* Co(0001) (clean surface), surface Co atom (bonded to 9 Co, and to F of the adsorbate; 0.2 Å above the adsorbate-free surface's top heavy atom; one of 2 alike) beside intact adsorbed HfF4, adsorption density 1.19 nm⁻²: PBEsol ΔSCF on r²SCAN+rVV10 geometries (remark: its lab check passed, but had no case like this; its calibration, in a metal, may not carry over; about the mean of a spin-split line) E_B(Co 2p3/2) (E_F = 0, calibrated to one experimental line) 778.22 eV